* (0001) Na₃Bi surface (space group #165), 14.4 Å thick layer: DFT-r2SCAN surface energy 0.28 J m⁻²